DFT results

crystal & symmetry & theory & avg. Bader vol. (Cs) [Å3] & avg. Bader vol. (Mg) [Å3] & avg. Bader vol. (Ac) [Å3] & avg. Bader vol. (Te) [Å3] \\
\hline
CsAcMgTe3 & P21/m & r2SCAN+rVV10 & 40.9 & 7.4 & 27.6 & 57.2 \\